superlattice of alternating rutile TiO2 and SiO2 layers in the (100) orientation, P2/m phase, 3/3 cation-layer periodicity, no external stress / r2SCAN+rVV10 (remark: not checked against measurements) / proportion of the valence band edge derived from oxygen states: 0.99 / fractional contribution of titanium to the conduction band edge: 0.88 / fractional contribution of oxygen to the conduction band edge: 0.10
TiO2 (anatase, 8 f.u.) with Sr on 1 of the Ti sites and 2 H in interstitial positions, stress-free P2 structure, lowest-energy arrangement identified / r2SCAN+rVV10 (remark: not checked against measurements) / proportion of the valence band edge derived from oxygen states: 0.98 / fractional contribution of titanium to the conduction band edge: 0.96